bare Ru(0001), surface Ru atom (bonded to 9 Ru, and to O of the adsorbate; 0.1 Å above the adsorbate-free surface's top heavy atom; one of 2 alike) beside intact adsorbed 2,2,6,6-tetramethyl-3,5-heptanedione (enol), coverage 0.63 per nm² by PBEsol ΔSCF on r²SCAN+rVV10 geometries (remark: its lab check passed, but had no case like this) => Ru 3d5/2 BE (vs. EF, one-point calibration to experiment) 279.75 eV, ruthenium 3d5/2 core-electron binding energy shift (ΔCEBE) from the same level in the substrate -0.24 eV